Computed values

According to DFT (r2SCAN), LaSc2Zn9 [R-3m] has an EFG Vzz (Sc) of 0.16 ×10²¹ V/m², a η of the EFG at Sc of 0.00, an absolute value of eQV_zz/h at the scandium nucleus of 0.876 MHz and a position of the highest-frequency peak in the scandium NQR spectrum of 0.188 MHz.
At the DFT (r2SCAN) level, Ga₆ZnZr [Cmmm, orthorhombic] shows an EFG Vzz (Zr) of 3.36 ×10²¹ V/m², a η of the EFG at Zr of 0.53, an absolute value of eQV_zz/h at the zirconium nucleus of 14.3 MHz, a position of the highest-frequency peak in the zirconium NQR spectrum of 4.08 MHz, an EFG Vzz (Zn) of -4.57 ×10²¹ V/m² and a η of the EFG at Zn of 0.39.
At the r2SCAN+rVV10 level, C₁₆H₁₂Cl₂N₄Zn [P-1, triclinic] shows an EFG Vzz (Zn) of 2.90 ×10²¹ V/m², a η of the EFG at Zn of 0.50, an absolute value of eQV_zz/h at the zinc nucleus of 8.55 MHz and a position of the highest-frequency peak in the zinc NQR spectrum of 2.46 MHz.
At the DFT (r2SCAN) level, Pt₂CoMg [P4/mmm, tetragonal] shows an EFG Vzz (Mg) of -0.86 ×10²¹ V/m², a η of the EFG at Mg of 0.00, an absolute value of eQV_zz/h at the magnesium nucleus of 4.12 MHz, a position of the highest-frequency peak in the magnesium NQR spectrum of 1.24 MHz, an EFG Vzz (Co) of -6.34 ×10²¹ V/m² and a η of the EFG at Co of 0.00.
According to DFT (r2SCAN), ZrScY₂ [Amm2, orthorhombic] has an EFG Vzz (Sc) of 0.54 ×10²¹ V/m², a η of the EFG at Sc of 0.74, an absolute value of eQV_zz/h at the scandium nucleus of 2.87 MHz, a position of the highest-frequency peak in the scandium NQR spectrum of 0.579 MHz, an EFG Vzz (Zr) of -4.67 ×10²¹ V/m² and a η of the EFG at Zr of 0.55.
At the r2SCAN+rVV10 level, InScCs₂Te₄ [Fddd, orthorhombic] shows an EFG Vzz (Cs) of 4.33 ×10²¹ V/m², a η of the EFG at Cs of 0.08, an absolute value of eQV_zz/h at the cesium nucleus of 0.359 MHz, a position of the highest-frequency peak in the cesium NQR spectrum of 0.077 MHz, an EFG Vzz (Sc) of -0.83 ×10²¹ V/m² and a η of the EFG at Sc of 0.06.
At the DFT (r2SCAN) level, Pd₄Sr₂Sb₃P [P-4m2, tetragonal] shows an EFG Vzz (Sr) of -0.38 ×10²¹ V/m², a η of the EFG at Sr of 0.50, an absolute value of eQV_zz/h at the strontium nucleus of 2.80 MHz, a position of the highest-frequency peak in the strontium NQR spectrum of 0.457 MHz, an EFG Vzz (P) of -4.83 ×10²¹ V/m² and a η of the EFG at P of 0.00.
According to DFT (r2SCAN), Ga₃LiFr₂F₁₂ [R-3m, rhombohedral] has an EFG Vzz (Ga) of -9.32 ×10²¹ V/m², a η of the EFG at Ga of 0.00, an absolute value of eQV_zz/h at the gallium nucleus of 38.5 MHz and a position of the highest-frequency peak in the gallium NQR spectrum of 19.3 MHz.
According to r2SCAN+rVV10, CsAgBaBr4 [P21/m] has an EFG Vzz (Ba) of -6.55 ×10²¹ V/m², a η of the EFG at Ba of 0.94, an absolute value of eQV_zz/h at the barium nucleus of 37.4 MHz and a position of the highest-frequency peak in the barium NQR spectrum of 21.3 MHz.
According to DFT (r2SCAN), Sm2HfS5 [Pnma] has an EFG Vzz (Hf) of -12.0 ×10²¹ V/m², a η of the EFG at Hf of 0.67, an absolute value of eQV_zz/h at the hafnium nucleus of 978 MHz and a position of the highest-frequency peak in the hafnium NQR spectrum of 200 MHz.
According to DFT (r2SCAN), FrAsP₂O₈ [P-3, trigonal] has an EFG Vzz (Fr) of 2.97 ×10²¹ V/m², a η of the EFG at Fr of 0.00, an EFG Vzz (As) of 0.63 ×10²¹ V/m², a η of the EFG at As of 0.00, an absolute value of eQV_zz/h at the arsenic nucleus of 4.75 MHz and a position of the highest-frequency peak in the arsenic NQR spectrum of 2.37 MHz.
At the r2SCAN+rVV10 level, GeAt₂ [R-3m, rhombohedral] shows an EFG Vzz (Ge) of 0.109 ×10²¹ V/m², a η of the EFG at Ge of 0.00, an absolute value of eQV_zz/h at the germanium nucleus of 0.515 MHz, a position of the highest-frequency peak in the germanium NQR spectrum of 0.086 MHz, an EFG Vzz (At) of 8.11 ×10²¹ V/m² and a η of the EFG at At of 0.00.